First-principles data

dissociative electron capture by gaseous SiClBr₂ to give SiClBr + Br⁻ was studied in CCSD(T)//ωB97X-D3(BJ) (remark: not checked against measurements), where its thermochemical threshold energy at 0 K equals -1.17 eV.

The reaction O-H* + MoO2Cl2 → O-MoO2Cl* + HCl at a full inhibitor layer of (dimethylamino)trimethylsilane (bound by SiMe3(NMe2) + H* → SiC3H9* + C2H7N; 2.5 per nm²) on a-HfO₂ with an OH site density of 6.7 sites/nm² (10 Pa gas pressure, 1.19 nm² cell) was studied in transition-state theory on rev-vdW-DF2//r2SCAN+rVV10 (remark: not checked against measurements; an unconfirmed saddle; one patch of a glass that a learned potential made; with estimated vibrations), where its log10 of the net rate per site in s⁻¹, ignoring competing reactions (250 °C) equals -0.8, its log10 of the net rate per site in s⁻¹, ignoring competing reactions (400 °C) equals -0.8 and its log10 of the net rate per site in s⁻¹, ignoring competing reactions (550 °C) equals -0.7.

Within PW6B95-D3(BJ)//ωB97X-D3(BJ), the abstraction reaction WF₆ + SiCl₃ → WF₅ + SiCl₃F in the gas phase (remark: the same calculation in ωB97M-V missed its lab check on activation energies; strong spin-orbit coupling is left out) is found to have an activation enthalpy at 298 K (from separated reactants, doublet path) of -3.0 kJ/mol.

One impact of a neutral 6.8 eV Xe atom on bare (111) face of Pt (30° off-normal incidence, aimed along a line 1.00 Å from one top-layer Pt atom and 1.90 Å from another, substrate temperature 0 K, depths relative to the highest substrate atom, negative above it) was studied in r2SCAN molecular dynamics (remark: one trajectory, not a mean), where its kinetic energy of the projectile (at 1.3 fs) equals 6.86 eV, its kinetic energy of the projectile (at 24 fs) equals 6.91 eV, its kinetic energy of the projectile (at 44.4 fs) equals 6.90 eV, its kinetic energy of the projectile (at 64.9 fs) equals 6.60 eV, its kinetic energy of the projectile (at 86.4 fs) equals 5.37 eV and its kinetic energy of the projectile (at 107.2 fs) equals 1.99 eV.

An Alᵢ center in diamond cubic silicon (in the q = +1 charge state) was studied in r²SCAN, where its distance from Al to Si (the 4 nearest Si) equals 2.48 Å, its stretching force constant between Al and Si (the 4 nearest Si) equals 5.2 eV/Å², its distance from Al to Si (the 5th to 7th nearest Si) equals 2.75 Å, its stretching force constant between Al and Si (the 5th to 7th nearest Si) equals 1.9 eV/Å², its distance from Al to Si (the 8th to 10th nearest Si) equals 2.77 Å and its stretching force constant between Al and Si (the 8th to 10th nearest Si) equals 1.9 eV/Å².

Within r2SCAN+rVV10, a wurtzite Al₀.₆₇Sc₀.₃₃N(0001) film sandwiched between Ti-terminated TiN(111) electrodes under short-circuit conditions (8 cation planes thick, ordered alloy with zigzag chains of the rarer cation, rock-salt TiN strained to fit the film, single domain, with 1/3 N added for each outermost cation at its top interface, polarized toward the top interface, at the interface that the polarization points away from) (remark: not checked against measurements; the electrode is strained by up to 5.6%) is found to have an areal density of contacts from the film's Sc to the electrode's Ti of 14.5 per nm², a shortest length of contacts from the film's Sc to the electrode's Ti of 2.69 Å and a mean length of contacts from the film's Sc to the electrode's Ti of 3.17 Å.

Within HSE, a Si dangling bond (backed by two Si and one Ge, a centre of the Pb family) near the interface of SiO₂ on strained Si₀.₇₅Ge₀.₂₅(001), lattice-matched in-plane to Si (Si₀.₇₅Ge₀.₂₅ side of interface 1, d = 0.9 Å) (remark: one site in one model; one charge is only metastable; this method failed its lab check on Si and SiC) is found to have a transition level above valence band of Si0.75Ge0.25 (+1/0) of -0.21 eV, a transition level below conduction band of Si0.75Ge0.25 (+1/0) of 1.12 eV, a transition level above valence band of amorphous SiO2 (+1/0) of 3.54 eV and a transition level below conduction band of amorphous SiO2 (+1/0) of 3.94 eV.

tetragonal (P42/nmc) ZrO2 with Ge on 12.5% of the cation sites, with the dopants clustered on neighbouring sites (stress-free, Zr28Ge4O64 cell) was studied in r2SCAN+rVV10 (remark: not checked against measurements), where its shortest edge of the pseudocubic cell equals 5.043 Å, its middle edge of the pseudocubic cell equals 5.049 Å and its longest edge of the pseudocubic cell equals 5.220 Å.

a vacant O site near the boundary between HfO₂/SiO₂ and a Si₀.₇₅Ge₀.₂₅(001) layer constrained to the in-plane Si lattice constant (2.2 Å into the amorphous SiO2 from interface 1, the upper (001) face of Si0.75Ge0.25 against SiO2, at a site bonded to 2 Si) was studied in HISS (remark: one site in one model; not converged with the cell's size; the same calculation in HSE06 missed its lab check), where its effective correlation energy U (charge +1) equals -0.05 eV.

Within HSE06 on r2SCAN geometries, ZnO (space group P63mc) doped with 1.2×10²¹ cm⁻³ Al (2.78% of the Zn sublattice) (periodic dopants in charge state q = 0, undoped lattice parameters from r2SCAN, w/o SOC) (remark: not checked against measurements) is found to have a Fermi level above the conduction band edge (undoped host with as many electrons in rigid bands) of 1.175 eV and a density of states at the Fermi level (undoped host with as many electrons in rigid bands) of 1.9e+21 per eV per cm³.

A Rh(Ga) center in beta-gallium oxide in C2/m (minimum-energy configuration at every charge state) was studied in r²SCAN (remark: the supercell may bias an open shell's anisotropy; not checked against measurements), where its lowest principal value of the elastic dipole (positive if it expands the crystal) (charge +1, Fermi level at the valence band top) equals 0.4 eV, its middle principal value of the elastic dipole (positive if it expands the crystal) (charge +1, Fermi level at the valence band top) equals 2.3 eV and its highest principal value of the elastic dipole (positive if it expands the crystal) (charge +1, Fermi level at the valence band top) equals 3.2 eV.

the aqueous half-reaction [RuO2F(OH)(H2O)] + H2O + 2 H⁺ + 2 e⁻ ⇌ [RuF(OH)3(H2O)2] was studied in ωB97M-V/C-PCM//B3LYP-D4 with no outer waters (remark: the same calculation in ωB97M-V/SMD missed its lab check), where its standard reduction potential vs SHE equals 1.34 V.

Within RPBE, a Cr(Al) center in nickel monoaluminide in Pm3̄m is found to have a local magnetic moment of the Cr defect atom along the cell's of 2.83 μB.

Within HSE06 on r2SCAN+rVV10 geometries, a free-standing (110) film of 9 cation layers cut from rock salt (Fm-3m) AlN (bare) (remark: this method missed its lab check; the k-mesh can miss a band edge) is found to have an ionisation energy (from the bulk band edge, mean of both faces) of 5.80 eV.

Within HSE06+rVV10 on r2SCAN+rVV10 geometries, one Ni atom on free-standing monolayer 1H-WS2 with one W vacancy (where it lands, in a periodic sheet of 80 atoms) is found to have a highest filled level relative to the vacuum (on the atom's side) of -5.75 eV and a lowest empty level relative to the vacuum (on the atom's side) of -4.73 eV.

the reaction CO* → C* + O* on Si-terminated CoSi2(111) precovered with 16.1 Si per nm² (simulation cell of 1.12 nm² in the surface plane) was studied in harmonic transition-state theory on optB88-vdW//rev-vdW-DF2 (remark: the same calculation in rev-vdW-DF2 missed its lab check on clean surfaces' barriers; the surface itself rearranges), where its log10 of the backward rate constant in s⁻¹ (300 °C, per site at unit coverages) equals -1.8.